DFT results

[RPBE] O-doped Ag Σ5 (210)[001] symmetric tilt grain boundary (fcc), solute coverage of one atom per 0.75 nm² (remark: the same calculation in r2SCAN missed its lab check): segregation energy from an interstitial site in bulk Ag (negative if bound) (most stable site) = -0.47 eV
[r2SCAN] amorphous In-Ga oxide (In:Ga = 1:5), Ga atom (bonded to 5 O; 3.33 Å from the defect) at an O vacancy holding one H (charge -1; as H on metal; the missing O was bonded to 1 In and 2 Ga; nearest metals Ga at 1.4 Å, Ga at 1.6 Å, In at 2.4 Å, Ga at 2.9 Å and Ga at 3.4 Å) (remark: not checked against measurements; a learned potential made the glass; metals trap two of the electrons, and in HSE06 such forms are almost never as stable as charge +1; without the cell's charged background, about 0.2 eV higher per unit of positive charge; with the core hole its sign may differ): initial-state Ga 1s binding-energy shift (relative to its element's mean in the defect-free film) = -0.83 eV, initial-state Ga 1s binding-energy shift (relative to the same atom without the defect) = -0.35 eV
[HSE06 ΔSCF on r2SCAN+rVV10 geometries] (-111)-oriented monoclinic HfO2 with a hydroxylated surface holding 2.3 terminal OH, 2.3 bridged OH and 2.3 H2O per square nanometre, surface Hf atom (bonded to 6 O; 2.3 Å below the adsorbate-free surface's top heavy atom) beside intact adsorbed hexafluoroacetylacetone (enol), surface coverage 0.76 nm⁻² (remark: its lab check passed, but had no case like this; at best metastable, as a reacted form is lower; a bond of the surface opens; less sure for a transition metal in a compound): core-level Hf 4f7/2 binding-energy shift (relative to the substrate's own line) = 0.09 eV
[r2SCAN+rVV10] α-quartz SiO2(10-10) with a vicinal OH density of 7.6 per nm², band of the antisymmetric C-H stretch of CH3 bonded to Si (6 modes per cell) at the reacting site after the step O-H* + SiMe3(NMe2) → O-SiMe3* + HNMe2, lateral cell size 1.3 nm² (remark: such values missed their lab check in r2SCAN+rVV10; the product may have lower forms): harmonic wavenumber of the band's lowest mode = 3092 cm-1, harmonic wavenumber of the band's highest mode = 3128 cm-1
[HSE06 on r2SCAN geometries] amorphous In-Zn-O with In:Zn = 1:5, In atom (bonded to 4 O at 2.03 to 2.10 Å), pristine structure from quench run 6 (remark: such values missed their lab check, which had only other elements; a learned potential made the glass): quadrupole coupling C_Q of ¹¹⁵In = 265 MHz
[HSE06] Zn replacing Al near the interface of an amorphous Al2O3 layer on amorphous InGaZnO4, site in the amorphous Al2O3 film, 0.4 Å off interface 2, CN = 4 (O) (remark: one site in one model): net spin moment (charge state 0) = 1 μB, length of the Zn atom's shortest bond, to O (charge state 0) = 1.860 Å, intrinsic atomic orbital (IAO) charge of the Zn atom (charge state 0) = 1.54 e, largest Hirshfeld spin of one atom, on O (charge state 0) = 0.50 μB
[r2SCAN on HSE06 geometries] monoclinic ZrO2, defect pair of a fluorine dopant on an oxygen site and an yttrium dopant on a zirconium site, charge +1, spin 1/2, on the O site with 3 Zr at a mean 2.09 Å, about C1 symmetry, nucleus: Zr with 7 O at 2.05 to 2.28 Å, 2.18 Å from the atom with the most spin (remark: the isotropic part is numerically unsure by about 3 MHz; the isotropic part lacks core polarization; in a test radical the isotropic part was over 25% off the all-electron value): isotropic ⁹¹Zr hyperfine coupling a = 8.86 MHz
[LAK on r2SCAN geometries] amorphous In-Ga-Zn oxide (In:Ga:Zn = 1:1:2), O atom (of a hydroxyl; neighbours Zn at 1.98 Å (which has 4 O), In at 2.24 Å (6 O), In at 2.39 Å (6 O); H at 0.968 Å; 0.97 Å from the defect) at interstitial H (charge -1; as a hydroxyl; nearest metals Zn at 2.4 Å, In at 2.6 Å, In at 2.7 Å, Ga at 2.9 Å and Zn at 2.9 Å) (remark: such values missed their lab check; a learned potential made the glass; it may ionize in a larger cell; metals trap two of the electrons, and in HSE06 such forms are almost never as stable as charge +1; includes a lasting rearrangement of the glass): quadrupole coupling C_Q of ¹⁷O = -6.98 MHz, field-gradient asymmetry η = 0.07
[HISS] hexagonal La2O3 (space group P-3m1), interstitial O, net spin 0 μB at charge 0 and 1 μB at charge -1, in a metastable form at charge 0 (remark: a lower electronic state was found; one charge is never the lowest (negative U); from an extrapolated curve; such values missed their lab check): relaxation energy (charge -1, from the geometry of charge 0) = 4.79 eV
[PBEsol on r2SCAN geometries] Ti2CN (space group I4_1/amd), osmium diffusion via vacancies, ordered alloy, substitutional on the Ti site, paired with a Ti vacancy (remark: not checked against measurements; activation energies built on it missed their lab check): migration barrier (along [100]) = 4.37 eV, upper bound on the migration barrier (in all three dimensions) = 4.51 eV, top of the highest hop in which the guest moves (above the lowest guest-vacancy pair) = 3.92 eV
[DD-r2SCAN] HfZrO4 (space group Pc), iron dopant on a hafnium site, total magnetic moment 4 μB for q = +2 and 5 μB for q = +1, metastable configuration at q = +2 (remark: the same atoms are lower as another defect; may be a broken-symmetry spin state; the spin is unsure; from an extrapolated curve; such values missed their lab check): relaxation energy (charge +2, from the geometry of charge +1) = 1.12 eV, Huang Rhys factor (charge +2, from the geometry of charge +1) = 35
[r2SCAN with a full core hole] amorphous In-Zn oxide (In:Zn = 2:1), O atom (neighbours In at 2.05 Å (which has 6 O), In at 2.09 Å (5 O), In at 2.13 Å (6 O), In at 2.45 Å (6 O)), defect-free, quenched sample 3, 1 eV broadening, energy scale calibrated to ZnO's measured peak (remark: such values missed their lab check; a learned potential made the glass): onset of the O K-edge absorption (where the cross-section reaches 0.25 Mb) = 531.72 eV, centroid of the O K-edge absorption (over 528 to 548 eV) = 538.51 eV, peak energy of the O K-edge absorption (1st of 4 peaks) = 533.6 eV, peak energy of the O K-edge absorption (2nd of 4 peaks) = 537.3 eV, peak energy of the O K-edge absorption (3rd of 4 peaks) = 539.2 eV, peak energy of the O K-edge absorption (4th of 4 peaks) = 544.0 eV
[r2SCAN] interfacial In dangling bond backed by two P and one O, with F added, in HfO2 on In-terminated InP(001), bottom cation-terminated (001) InP/HfO2 interface #2, site 1.0 Å into InP (remark: one site in one model; shallow levels aren't counted; a lower structure may be missing; the passivant doesn't stay bonded at the defect; the defect moves or rebonds away from this site; its depth differs with its charge): stable charge with the Fermi level at the VBM of InP = 2 e, stable charge with the Fermi level at the CBM of InP = 0.00 e
[r2SCAN molecular dynamics] restructured form of amorphous Al2O3 with F, recoil ejection of AlF from the surface, AlF (bridging ligands included) given a 20.1 eV kick normal to and out of the surface, 3 Al-O and 1 F-Al bonds to the surface, Al lying 2.74 Å below the top atom, 1.11 nm² lateral cell, 0 K, one MD run, desorbing fragment = kicked atoms with retained ligands, minus any fragments that broke loose (remark: a learned potential made the glass): rise of the departing fragment (at 57.46 fs) = 3.54 Å, rise of the departing fragment (at 72.03 fs) = 4.01 Å, rise of the departing fragment (at 97.56 fs) = 4.52 Å, rise of the departing fragment (at 132.38 fs) = 5.02 Å
[r2SCAN] C (space group Fd-3m), Al dopant at an C lattice site, 1/2⟨110⟩{001} Lomer edge dislocation,, Burgers vector 1/2⟨110⟩, line along ⟨110⟩, glide plane (001), core structure: 5/7 ring, one defect per 10.1 Å of line (remark: the crystal between the cell's cores is strongly sheared): distance from Al to its nearest atom (in the bulk, charge -1) = 1.77 Å, Löwdin charge of Al (in the bulk, charge -1) = 1.05 e
[PBEsol] single Co adatom on the Mo_0.75Ta_0.25 top layer of Mo(110) (remark: not checked against measurements; functionals disagree on its spin; the added element's arrangement is assumed): hopping diffusion barrier in the easiest direction = 0.722 eV